With DFT (r2SCAN), we obtain for a Fe interstitial (Fe(i)) in β-silicon nitride (total magnetic moment 2 μB for q = 0 and 3 μB for q = -1, metastable configuration at q = 0) (remark: a lower electronic state was found; such values missed their lab check) a relaxation energy (charge 0, from the geometry of charge -1) of 0.90 eV, a Huang Rhys factor (charge 0, from the geometry of charge -1) of 26, an effective phonon energy (charge 0, along the 0/-1 configuration coordinate) of 29 meV, a relaxation energy (charge -1, from the geometry of charge 0) of 0.79 eV, a Huang Rhys factor (charge -1, from the geometry of charge 0) of 22 and an effective phonon energy (charge -1, along the 0/-1 configuration coordinate) of 28 meV.

With HSE06-D3(BJ)//r2SCAN+rVV10, we obtain for (cyclopentadienyl)tris(dimethylamido)hafnium adsorbed on a full inhibitor layer of butanethiol (bound by BuSH + OH* → C4H9S* + H2O; 3.3 per nm²) on amorphous HfO2 surface bearing 6.7 OH groups per nm² (lateral cell area: 1.19 nm²) (remark: not checked against measurements; one patch of a glass that a learned potential made) a molecular adsorption energy (negative if bound) of -0.88 eV.

With B2GP-PLYP-D3(BJ)//ωB97X-D3(BJ), we obtain for the gas-phase dissociative ionization e⁻ + CF3CF=CH2 → CF3⁺ + CH2=CF + 2 e⁻ (parent molecule: 2,3,3,3-tetrafluoropropene) (remark: this method's mean absolute error is over its lab check's limit) a thermochemical threshold energy at 0 K of 13.57 eV.

With hybrid DFT (HSE06), we obtain for one N atom replacing one O atom in a-InGaZnO4 (mean across sites) (remark: a learned potential made the glass; not checked against measurements, and a related check on crystals missed; a single hole may be bound too weakly) a transition level below conduction band (+1/0) of 1.01 eV, a transition level below conduction band (0/-1) of 0.84 eV, a transition level above valence band (+1/0) of 1.48 eV and a transition level above valence band (0/-1) of 1.65 eV.

Calculations on F-containing amorphous Al2O3 (restructured, HF uptake of 1.8 molecules nm⁻²) (lateral cell area of 1.11 nm²) with r2SCAN+rVV10 (remark: a rebuilt layer, which a real surface needn't reach; one patch of a glass that a learned potential made) yield a shift of the vacuum level from the unmodified surface (against the potential deep in the slab) of -0.35 eV.

Calculations on Mo(cyclo[CCHCHCHCHCH]) adsorbed on Mo/N-terminated β-Mo2N(001) with rev-vdW-DF2 yield a shortest bond from adsorbate Mo to surface Mo of 2.47 Å, a shortest bond from adsorbate C to surface Mo of 2.17 Å, a longest Mo-C bond length within the adsorbate of 2.39 Å and a longest C-C bond length within the adsorbate of 1.45 Å.

Calculations on S_Al at the Σ5 (210)[001] STGB of CsCl-type NiAl (Al substitutional site, 3.5 Å off the boundary plane, 1 solute/0.73 nm²) with DFT (r2SCAN) (remark: not checked against measurements) yield a segregation energy from a substitutional site in bulk NiAl (negative if bound) of -0.24 eV.

Calculations on a Ga atom (neighbours O at 1.88, 1.88, 1.88 and 1.89 Å; nearest metal Ga at 3.12 Å) in a-GaZnO (Ga:Zn = 1:1) (sample 1, generated by quenching, no defect introduced) with HSE06 ΔSCF on r2SCAN geometries (remark: not checked against measurements; a learned potential made the glass) yield a core-level Ga 2p binding-energy shift (relative to its element's mean in the defect-free film) of 0.33 eV.

Calculations on substitutional Bi on the Sn site (Bi(Sn)) in cassiterite (stannic oxide) (charge -1, atom: O with 2 Sn at 2.00 to 2.01 Å and 1 Bi at 2.27 Å, 2.3 Å from the defect) with HSE06 ΔSCF on r2SCAN geometries (remark: such values missed their lab check) yield a core-level O 1s binding-energy shift (relative to the perfect crystal) of -1.07 eV.

Calculations on a pair of neutral P and Hf atoms in vacuum (energies in the center-of-mass system, collision at zero impact parameter, lowest state found) with scalar-relativistic r2SCAN (remark: not checked against measurements) yield a distance of closest approach (at 1000 eV) of 0.567 Å and a distance of closest approach (at 3000 eV) of 0.3984 Å.

With DFT (r2SCAN), we obtain for a defect pair of C at a substitutional site and a H interstitial (C(Si)–H(i)) in silicon (charge +1, C3v symmetry, local vibrational mode: the highest of 4, mainly a stretch of C-H) a share of the mode's kinetic energy (on the defect's H) of 0.92, a share of the mode's kinetic energy (on the defect's C) of 0.08 and an angle of the motion from a ⟨111⟩ direction (for the defect's H) of 0 degrees.

Calculations on O substituting for N at a c-type threading screw dislocation (TSD) in hexagonal gallium(III) nitride [P6_3mc] (screw dislocation, b = [0001], line parallel to b, lowest-energy core configuration found, 1 defect per 10.4 Å of dislocation length) with HSE06 on r2SCAN geometries (remark: the same calculation in r2SCAN missed its lab check in Si) yield a binding energy to the dislocation (positive if they attract, charge +1) of 1.22 eV.